First-principles data

Crystal & Space group & Method & Remark & Energy of mixing from RbF2 and KF2 in the I4/mmm structure [meV/atom] \\
\hline
K3RbF8 & Immm & HSE06 hybrid DFT & doubtful: the cell and its end members may not have kept one structure & 2.803 \\